Simulation summary

Crystal & Symmetry & Case & Method & Remark & Result \\
\hline
AlGaBSb$_{3}$ & Cm, No. 8 & - & HSE03 & - & calculated smallest direct gap 0.822 eV; hole mass (harmonic mean over directions) 0.140 m_e \\
In2BiSe & Cmmm & - & HSE06 hybrid DFT & - & density of states within about 0.4 eV of the Fermi level 0.290 states/eV per atom \\
PtAl$_{2}$SrO$_{6}$ & R$\bar{3}$, No. 148 & - & r2SCAN meta-GGA & - & volume 13.0 Å³ per atom \\
Cu$_{4}$Ru$_{3}$Co & P4mm, No. 99 & - & r2SCAN meta-GGA & doubtful: two programs disagree under PBEsol & extinction coefficient at 589 nm 5.108; extinction coefficient at 193 nm 2.021 \\
C$_{5}$H$_{3}$I$_{2}$N & Fmm2, No. 42 & at p = 2 GPa & HSE06+D3 & - & calculated smallest direct gap 4.275 eV; hole mass (harmonic mean over directions) 0.808 m_e \\
Cu2CdSnS3Se & Cc & - & r2SCAN meta-GGA & - & lattice constant a 11.16 Å; lattice constant b 7.976 Å; lattice constant c 7.969 Å; density 4.996 g/cm³; mean distance to the nearest neighbour 2.347 Å; β of the conventional cell 90.37 ° \\
C$_{6}$H$_{8}$B$_{2}$O$_{4}$ & P$\bar{1}$, No. 2 & (010) in-plane biaxial strain of -1.2% & HSE06+D3 & - & calculated band gap 4.34 eV \\
Fe$_{2}$Ca$_{3}$O$_{5}$Br$_{2}$ & I4/mmm, No. 139 & (001) in-plane biaxial strain of -1.5% & HSE06+D3(BJ) & - & magnetic moment 0.83 μB per atom \\
CdHg2Zn2Se5 & R3m & on the lattice of CdHg2Zn2S5 & r²SCAN+D3(BJ) & - & calculated band gap 0.46 eV \\
GdLa3O & P4/mmm & - & HSE06 hybrid DFT & - & density of states within about 0.4 eV of the Fermi level 0.736 states/eV per atom; shear modulus (Hill average) 27.57 GPa; Young's modulus (Hill average) 69.44 GPa; elastic constant C11 67.42 GPa; elastic constant C12 38.84 GPa; elastic constant C13 36.32 GPa \\
hafnium triselenide (HfSe$_{3}$) & P2$_{1}$/m, No. 11 & uniaxial [010] strain of +1.5%, laterally clamped & HSE06+D3 & - & mean distance to the nearest neighbour 2.524 Å; shortest distance from Se to its first shell of neighbours 2.342 Å; longest distance from Se to its first shell of neighbours 2.859 Å \\
Ta$_{3}$Pb$_{4}$NaO$_{12}$ & Im$\bar{3}$m, No. 229 & - & vdW-DF2 & doubtful: it includes the strain energy of another functional's geometry & formation energy -2.35 eV per atom \\
Sn3GeTe4 & P2/c & +1.5% uniaxial strain along [001] & r2SCAN meta-GGA & - & longest distance from Sn to its first shell of neighbours 3.402 Å; mean transverse strain -0.377 % \\
Ti2VSSe5 & P3m1 & - & r²SCAN+SOC & - & density of states within about 0.2 eV of the Fermi level 0.348 states/eV per atom; largest spin moment on one atom 1.371 μB; largest orbital moment on one atom, in size 0.023 μB \\
elemental silver (Ag) & Fm$\bar{3}$m, No. 225 & - & WC & - & density of states within about 0.2 eV of the Fermi level 0.262 states/eV per atom; mean Fermi velocity 14.19 10⁵ m/s \\
GaPdMg & I4mm, No. 107 & - & DFT-LDA & - & calculated band gap 0.00 eV \\
Zr$_{6}$CO$_{2}$ & P$\bar{3}$1m, No. 162 & - & HISS & - & calculated band gap 0.00 eV \\
Fe$_{6}$TiGe$_{4}$Si$_{2}$ & P6/mmm, No. 191 & - & DFT (PBEsol) & doubtful & formation energy -0.41 eV per atom \\
WTiRb$_{2}$N$_{4}$ & I$\bar{4}$, No. 82 & lattice fixed to that of K$_{2}$TiWN$_{4}$ & r²SCAN+SOC & - & calculated band gap 2.17 eV \\
HgCoC4N4Se4 & I-4 & - & PBEsol+DMFT & - & largest lasting moment of a d shell in the paramagnet 2.691 μB; largest instantaneous moment of a d shell 2.767 μB \\
AlIn$_{6}$P$_{3}$As$_{4}$ & R3m, No. 160 & at p = 1 GPa & DFT (PBEsol) & - & density of states within about 0.4 eV of the Fermi level 0.431 states/eV per atom \\
Ti$_{7}$Ir & P2/m, No. 10 & - & AM05 & doubtful: it includes the strain energy of another functional's geometry & formation energy -0.21 eV per atom \\
Sr$_{4}$PBiS & I4mm, No. 107 & - & PBEsol+D3(BJ) & - & electron effective mass 0.07 electron masses \\
ordered Mg$_{0.5}$Cd$_{0.5}$B$_{2}$ & Pmmm, No. 47 & - & DFT (PBEsol) & - & reflectance at 589 nm 69.26 %; refractive index at 589 nm 1.013; extinction coefficient at 589 nm 3.022; refractive index at 193 nm 3.262; extinction coefficient at 193 nm 1.643 \\